Sc(acac)3 adsorbed on Sc/Si-terminated ScSi(010) (axes c < a < b), acac: acetylacetonate / rev-vdW-DF2 (remark: the program warned about an electronic state) / d_max(C-O) within the adsorbate 1.41 Å